Simulation summary

Q: What does r2SCAN give for Pt₂Pd₂Nb (C2/m)?
A: The (ρλ)_max (worst transport axis) is 15.8 ×10⁻¹⁶ Ω m².

Task: estimate the r2SCAN result for V-phase Ni₄Nb₄Si₇.
Answer: (ρλ)_max (worst transport axis) 28.1 ×10⁻¹⁶ Ω m²

Q: What does r2SCAN give for NbTa₁₄Ti (Cmmm)?
A: The (ρλ)_max (worst transport axis) is 7.58 ×10⁻¹⁶ Ω m².

Task: estimate the r2SCAN result for Ca2RhIrSi2 (Ibam).
Answer: (ρλ)_max (worst transport axis) 24.2 ×10⁻¹⁶ Ω m²

Task: estimate the r2SCAN result for In₅Mg₃Ca₂ (Ibam).
Answer: (ρλ)_max (worst transport axis) 84.0 ×10⁻¹⁶ Ω m²

Q: What does r2SCAN give for PuAc₂N₄ (I4/mmm)?
A: The (ρλ)_max (worst transport axis) is 355 ×10⁻¹⁶ Ω m² and the transport spin polarization P_t is 100 %.

Q: What does r2SCAN give for PtNi (Pmc2₁)?
A: The (ρλ)_max (worst transport axis) is 11.8 ×10⁻¹⁶ Ω m² and the transport spin polarization P_t is 37 %.

Task: estimate the r2SCAN result for GaIn₂Ba₂ (C2/m).
Answer: (ρλ)_max (worst transport axis) 115 ×10⁻¹⁶ Ω m²

Q: What does r2SCAN give for Zn₂BaSi₂ (I4/mmm)?
A: The (ρλ)_max (worst transport axis) is 38.3 ×10⁻¹⁶ Ω m².

Task: estimate the r2SCAN result for W₂LaB₆ (Immm).
Answer: (ρλ)_max (worst transport axis) 15.7 ×10⁻¹⁶ Ω m²

Task: estimate the r2SCAN result for PdNi₃Ge₄ (Pm).
Answer: (ρλ)_max (worst transport axis) 18.8 ×10⁻¹⁶ Ω m²

Q: What does r2SCAN give for ZnIr₂Y₃ (P4/mmm)?
A: The (ρλ)_max (worst transport axis) is 22.6 ×10⁻¹⁶ Ω m².